Calculated properties

HfO2 on In-terminated InP(001), O atom (bonded to 3 Hf at 2.13 to 2.20 Å and 1 In at 2.27 Å; 2.3 Å into the amorphous HfO2 from the interface) in a stack; r2SCAN ΔSCF on HSE06 geometries (remark: atoms' shifts narrowly missed their lab check; one small model of the interface); ΔBE(O 1s) vs. the amorphous HfO₂ interior mean: -0.31 eV
amorphous InGaZnO₄ quenched at 3 K/ps, O atom (neighbours Ga at 1.83 Å (which has 5 O), In at 2.11 Å (5 O), In at 2.20 Å (6 O)), quenched structure 1, no defects; LAK ΔSCF on r2SCAN geometries (remark: not checked against measurements; a learned potential made the glass); ΔBE(O 1s) relative to the O mean in the defect-free film: -0.82 eV